{"formula": "the gas-phase dissociative electron attachment e⁻ + MgCpCl → MgCl + Cp⁻", "xc": "B2GP-PLYP-D3(BJ)//ωB97X-D3(BJ)", "remark": "not checked against measurements", "thermochemical threshold energy at 0 K [eV]": 1.76}
{"formula": "SiCl4 on the Ni-precovered (7.8 atoms nm⁻²), Ni/Si-terminated NiSi(111) surface", "case": "slab area 1.16 × 10⁻¹⁴ cm² per cell", "xc": "rev-vdW-DF2", "shortest bond from adsorbate Cl to surface Ni [Å]": 2.32, "longest Cl-Si bond length within the adsorbate [Å]": 2.07}
{"formula": "MgZnO2 in space group Pmc2₁ doped to 1.3×10²¹ cm⁻³ with Sn on the Mg sublattice (6.25% of sites)", "case": "ordered alloy, periodic array of neutral dopants, at the undoped r2SCAN lattice, site symmetry m", "xc": "r²SCAN", "remark": "not checked against measurements", "mean nearest-neighbor distance of Sn [Å]": 2.268, "shortest nearest-neighbor distance of Sn [Å]": 2.120, "longest nearest-neighbor distance of Sn [Å]": 2.702, "displacement of Sn from the lattice site [Å]": 0.14, "mean nearest-neighbor distance of the replaced atom in the undoped host [Å]": 1.964}
{"formula": "Br-adsorbed Mo(100) (θ = 7.6 Br/nm², initially adsorbate-free surface)", "case": "periodic surface cell, 0.79 nm² in area", "xc": "r2SCAN+rVV10", "remark": "from a provisional projection; r2SCAN+rVV10's magnetism here may be an artefact", "mean ICOHP of the intact back bonds to Mo before the modification (surface Mo bonded to 2 Br of the added atoms) [eV]": -2.18, "mean ICOHP of the intact back bonds to Mo after the modification (surface Mo bonded to 2 Br of the added atoms) [eV]": -1.93}
{"formula": "(Zn, Ge)-codoped w-AlN with Zn on 12.5% and Ge on 12.5% of cation sites", "case": "zero pressure, single Al36Zn6Ge6N48 SQS realization, uniform (no nucleation or domain walls) switching through the layered hexagonal structure", "xc": "GGA-PBEsol", "remark": "the same calculation in r2SCAN+rVV10 missed its lab check; real films switch at far lower fields", "intrinsic coercive field from the path's steepest slope (forward) [MV/cm]": 32.2, "intrinsic coercive field from the path's steepest slope (backward) [MV/cm]": 31.6}
{"formula": "baddeleyite-type HfO2", "case": "Sr-Cu pair (Sr_Hf–Cu_i), energetically preferred configuration in each charge state", "xc": "HSE06", "remark": "the supercell may bias an open shell's anisotropy; not checked against measurements", "lowest principal value of the elastic dipole (positive if it expands the crystal) (charge 0) [eV]": 18.4, "middle principal value of the elastic dipole (positive if it expands the crystal) (charge 0) [eV]": 22.9, "highest principal value of the elastic dipole (positive if it expands the crystal) (charge 0) [eV]": 34.9}
{"formula": "non-crystalline In2O3", "case": "reaction In-O + HBr → In-Br + H-O of one molecule with one In-O bond, one reaction site selected for a low transition state, bond length 2.24 Å, 5 O on the attacked In, 4 In on the leaving O, angles to that bond at O of 97°, 101° and 135°", "xc": "r2SCAN on r2SCAN+rVV10 geometries", "remark": "the same calculation in r2SCAN+rVV10 missed its lab check on reaction energies; a learned potential made the glass; other bonds change too; the search is unsure in glasses with a metal; the molecule falls apart with no barrier", "reaction energy (from the free gas and the empty glass, negative if favourable) [eV]": 1.10}
{"formula": "Si2H6 at Si-terminated WSi2(112) (tetragonal polymorph) precovered by 4.0 N(CH3)2 per nm²", "case": "slab area 1.24 × 10⁻¹⁴ cm² per cell", "xc": "r2SCAN+rVV10//rev-vdW-DF2", "remark": "the same calculation in rev-vdW-DF2 missed its lab check on clean surfaces", "adsorption energy (negative if bound) [eV]": -0.35, "change in adsorption energy from the clean surface (positive if weaker) [eV]": 0.03}
{"formula": "isolated Cu adatom on Co(0001) covered with 0.25 ML of C", "xc": "transition-state theory on RPBE", "remark": "not checked against measurements; the added element's arrangement is assumed; the prefactor is assumed, and may be tenfold off", "rate per path of hopping in the easiest direction (25 °C) [s⁻¹]": 89000, "rate per path of hopping in the easiest direction (100 °C) [s⁻¹]": 4.2e+06, "rate per path of hopping in the easiest direction (250 °C) [s⁻¹]": 3.7e+08, "rate per path of hopping in the easiest direction (400 °C) [s⁻¹]": 4.7e+09}
{"formula": "Si2H6* dissociation to 2 SiH3* on the Si-terminated (112) surface of tetragonal MoSi2 with 19.4 Mo adatoms per nm²", "case": "slab area 1.24 × 10⁻¹⁴ cm² per cell", "xc": "optB88-vdW//rev-vdW-DF2", "remark": "not checked against measurements; the surface itself rearranges; the layer rearranges into a lower form than its reference; an adsorbed state may be short-lived; it may split as it lands", "reaction energy (each species adsorbed separately) [eV]": -1.37}
{"formula": "monoclinic HfO2(001) sandwiched between Ti3AlC(001) electrodes", "case": "Al atom (bonded to 1 O at 1.92 Å, 1 C at 2.05 Å and 4 Ti at 2.76 to 3.00 Å; bonded to the added C; in the electrode's outer plane) at interstitial C (0.5 Å outside the electrode's outer plane) in a stack", "xc": "LAK ΔSCF on r2SCAN geometries", "remark": "atoms' shifts narrowly missed their lab check; one small model of the interface; the stack's own moments are left out; the frozen core made Al's shifts 12% off in test molecules", "core-level Al 2p binding-energy shift (relative to the mean line inside the electrode without the defect) [eV]": 0.98}
{"formula": "ordered Sc0.125Al0.875N", "sg": "Cm", "case": "Mn on the Al site, chemically ordered alloy, 2a site, 4 N neighbors, mean bond length 1.91 Å, elemental reservoirs", "xc": "HSE06", "remark": "a hybrid suits this metal reservoir poorly; not checked against measurements", "formation energy with Fermi level in mid gap [eV]": 2.19, "most stable charge with Fermi level in mid gap [e]": -1, "formation energy with Fermi level at valence band top (charge +2) [eV]": 0.56, "formation energy with Fermi level at valence band top (charge +1) [eV]": 1.28, "formation energy with Fermi level at valence band top (charge 0) [eV]": 2.77, "formation energy with Fermi level at valence band top (charge -1) [eV]": 4.87}
{"formula": "GaSb (F-43m) with Be on 3.12% of the Ga sites (5.5×10²⁰ cm⁻³)", "case": "periodic array of neutral dopants, at the undoped r2SCAN+rVV10 lattice, no spin-orbit coupling", "xc": "TASK on r2SCAN geometries", "remark": "the same calculation in HSE06 missed its lab check", "rise of the absorption edge [eV]": 0.543, "optical effective mass of the holes [m_e]": 0.311, "unscreened plasma energy [eV]": 1.56}
{"formula": "amorphous Ga2O3 (a-Ga2O3)", "case": "H atom (neighbours Ga at 1.63 Å (which has 5 O), Ga at 1.65 Å (4 O); nearest O at 2.40 and 2.43 Å) at an O vacancy holding one H (charge 0; as H on metal; the missing O was bonded to 3 Ga; nearest metals Ga at 1.5 Å, Ga at 2.0 Å, Ga at 3.0 Å, Ga at 3.2 Å and Ga at 3.3 Å)", "xc": "HSE06 on r2SCAN geometries", "remark": "not checked against measurements; a learned potential made the glass; this form is never the stable one in HSE06", "isotropic ¹H hyperfine coupling [MHz]": 1.4, "principal ¹H hyperfine value (smallest in size) [MHz]": 0.4, "principal ¹H hyperfine value (middle in size) [MHz]": 0.6, "principal ¹H hyperfine value (largest in size) [MHz]": 3.1}
{"formula": "reaction Ti(N(CH3)2)3(Cp)* → Ti(N(CH3)2)3* + (Cp)* on N/Ti-terminated TiN(100)", "xc": "harmonic transition-state theory on optB88-vdW//rev-vdW-DF2", "remark": "the same calculation in rev-vdW-DF2 missed its lab check on barriers; the saddle is mainly another motion than the bond's breaking", "log10 of the forward rate constant in s⁻¹ (200 °C)": 7.6, "log10 of the forward rate constant in s⁻¹ (300 °C)": 8.7, "log10 of the forward rate constant in s⁻¹ (400 °C)": 9.4, "log10 of the backward rate constant in s⁻¹ (300 °C, per site at unit coverages)": -5.0, "log10 of the reaction probability per collision from the gas (300 °C)": -1.9}
{"formula": "Pca2_1 Hf0.5Zr0.5O2(001) ferroelectric capacitor with Ir(001) electrodes under short-circuit boundary conditions", "case": "film thickness 8 cation planes, chemically ordered alloy, face-centered cubic iridium strained in-plane to match the film, atomically sharp interfaces, single-domain state, P measured from cubic fluorite", "xc": "PBEsol with a finer k-mesh on r2SCAN+rVV10 geometries", "remark": "the same calculation in r2SCAN+rVV10 missed its lab check; the electrode is strained by up to 7.4%; an electrode reconstructed; includes any change in the interface's bonding", "change in the electron barrier on polarization switching (pointing away from the electrode minus toward it) [eV]": -0.79}
{"formula": "RuAl(110) + 4.0 O/nm² (adsorbed on the bare surface)", "case": "periodic surface cell, 1.00 nm² in area", "xc": "r2SCAN+rVV10", "remark": "a rebuilt layer, which a real surface needn't reach; from a provisional projection; r2SCAN+rVV10's magnetism here may be an artefact", "mean ICOHP of the intact back bonds to Ru before the modification (surface Al bonded to 1 O of the added atoms) [eV]": -1.80, "mean ICOHP of the intact back bonds to Ru after the modification (surface Al bonded to 1 O of the added atoms) [eV]": -1.95}
{"formula": "AlN(10-10) slab with a single H adsorbed on every top-layer N and a single OH on every top-layer Al", "case": "band of the N-H stretch of weakly hydrogen-bonded NH bonded to three Al (the lower in wavenumber of 2 such; one mode per cell) at the reacting site after the step O-H* + MoO2Cl2 → O-MoO2Cl* + HCl, computational cell 0.9 nm² in area", "xc": "GGA-PBEsol", "remark": "not checked against measurements; the product may have lower forms; rough, from few k-points", "infrared intensity (per cell, summed over both in-plane directions) [km/mol]": 120}
{"formula": "pristine (110) face of NiAl", "case": "ordered monolayer of the thiol C11H24OS (R-SH → RS* + ½ H2, R = 11-hydroxyundecyl), 4.33 molecules/nm², 1 per cell", "xc": "rev-vdW-DF2", "remark": "not checked against measurements", "reaction energy per molecule (from the uncoated surface and the gas, negative if favourable) [eV]": -2.10, "reaction energy per area (from the uncoated surface and the gas, negative if favourable) [eV/nm²]": -9.1, "work function of the uncoated surface [eV]": 4.95}
{"formula": "5-atom Fe cluster on clean beta-phase Si3N4(0001)", "case": "adsorption only, no surface reaction", "xc": "r2SCAN+rVV10", "remark": "this method missed its lab check; an atom lies within the surface; the surface is metastable, as it has a lower form", "energy of the heaped or upright form less the flat-lying form [eV]": 0.20}
{"formula": "quartz (O2Si)", "sg": "P3221", "case": "C-F pair (C_Si–F_O), net spin moment: 0 μB for charge +1, 1 μB for charge 0, metastable defect configuration for charge 0", "xc": "DD-r2SCAN", "remark": "such values missed their lab check", "relaxation energy (charge +1, from the geometry of charge 0) [eV]": 2.78, "Huang Rhys factor (charge +1, from the geometry of charge 0)": 50, "effective phonon energy (charge +1, along the +1/0 configuration coordinate) [meV]": 52, "relaxation energy (charge 0, from the geometry of charge +1) [eV]": 2.19, "Huang Rhys factor (charge 0, from the geometry of charge +1)": 35, "effective phonon energy (charge 0, along the +1/0 configuration coordinate) [meV]": 57}
{"formula": "gas-phase dissociative electron attachment e⁻ + Nb(SiMe3)F4 → Nb(SiMe3)F3 + F⁻", "xc": "B2GP-PLYP-D3(BJ)//ωB97X-D3(BJ)", "remark": "not checked against measurements", "thermochemical threshold energy at 0 K [eV]": 2.03}
{"formula": "4H-CSi", "sg": "P63mc", "case": "Cl-Si pair (Cl_C–Si_C), 4H polytype, charge +2, Cs symmetry, local vibrational mode: the 2nd highest of 2, in a phonon gap", "xc": "r²SCAN", "share of the mode's kinetic energy (on the defect's Si)": 0.44, "share of the mode's kinetic energy (on a Si 2.14 Å from the defect's Si, the higher in share of 2 such)": 0.20, "share of the mode's kinetic energy (on a Si 2.14 Å from the defect's Si, the lower in share of 2 such)": 0.16, "angle of the motion from the c axis (for the defect's Si) [degrees]": 87}
{"formula": "oxygen vacancy in amorphous indium–magnesium oxide (In:Mg atomic ratio 5:1)", "case": "averaged across sites", "xc": "DD-PBE0", "remark": "a learned potential made the glass; leaves out levels buried in the valence band, so may be too shallow; some of its traps are shallow in r2SCAN, and may ionise in a larger cell", "filled Kohn-Sham defect level relative to the conduction band minimum (charge 0) [eV]": -1.33}
{"formula": "wurtzite GaN", "sg": "P63mc", "case": "Sn on Ga's site next to a vacancy of N, charge +1, spin 1/2, about C1 symmetry, nucleus: Sn with 3 N at 2.10 to 2.13 Å, part of the defect, 3.04 Å from the atom with the most spin", "xc": "PBEsol on HSE06 geometries", "net spin on the atom (in its Voronoi cell) [electrons]": 0.120}
{"formula": "trimethylindium (TMIn) adsorbed on a bare Ru(10-10) slab", "case": "coverage 1.09 per nm², reacted: split into InCH3 (on Ru) and 2 × CH3 (on Ru), 2 In-C bonds opened", "xc": "vdW-DF2", "shortest bond from adsorbate C to surface Ru [Å]": 2.18}
{"formula": "a shorted capacitor of polar (Pca21) ZrO2 (001) between Ti-ended TiN(111) electrodes", "case": "8 cation planes thick, rock-salt TiN strained to fit the film, abrupt single-domain model, polarization counted from cubic fluorite, with 1 O added for each outermost cation at its top interface, polarized away from the top interface", "xc": "PBEsol on r2SCAN+rVV10 geometries", "remark": "not checked against measurements", "out-of-plane electric field in the film (negative if it opposes the polarization) [MV/cm]": -3.5}
{"formula": "gas-phase oxygen transfer Ir(Me-amd)(CO) + N2O → IrO(Me-amd)(CO) + N2", "case": "Me-amd: N,N'-dimethylacetamidinate", "xc": "ωB97X-D3(BJ)", "activation entropy at 298 K and 1 bar (from separated reactants, singlet path) [J/(mol K)]": -171.8, "zero-point contribution to the activation enthalpy (from separated reactants, singlet path) [kJ/mol]": -1.5}
{"formula": "amorphous Ga-Zn-O with Ga:Zn = 2:1", "case": "O atom (neighbours Ga at 1.84 Å (which has 3 O), Zn at 1.86 Å (3 O), Zn at 1.93 Å (4 O); 2.34 Å from the defect) at an O vacancy (charge 0; the missing O was bonded to 2 Ga and 1 Zn; nearest metals Ga at 1.5 Å, Ga at 1.6 Å, Zn at 2.4 Å, Zn at 3.1 Å and Ga at 3.2 Å)", "xc": "HSE06 on r2SCAN geometries", "remark": "such values missed their lab check; a learned potential made the glass", "quadrupole coupling C_Q of ¹⁷O [MHz]": 4.50, "field-gradient asymmetry η": 0.53}
{"formula": "an O vacancy with added H near the interface of amorphous HfO2 on amorphous Al2O3", "case": "0.1 Å into the amorphous Al2O3 from interface 1", "xc": "TASK", "remark": "one site in one model; a metastable level in HSE06; the glass itself may hold the carrier; the same calculation in HSE06 missed its lab check", "transition level above valence band of amorphous HfO2 (+1/0) [eV]": 5.19}
{"formula": "silicon nitride wet-etch step in which water, aided by NH3, cleaves the Si-N bond of the model cluster Si(OH)2F-NHSiH3 in aqueous solution", "case": "1 M etchant, 3 more waters treated explicitly, associative channel", "xc": "LC-ωPBE-D3(BJ)/SMD//B3LYP-D4", "remark": "this method missed its lab check; the change with temperature is unreliable; ωB97M-V's Si-N barriers are far below those from measured etch rates", "log10 of the Eyring rate per bond in s⁻¹ (80 °C, 1 mol/L of etchant)": 5.2}
{"formula": "ordered In0.5Al0.5P", "sg": "P-4m2", "case": "K interstitial", "xc": "r²SCAN", "Bader charge of the K atom (defect charge +1) [e]": 0.61}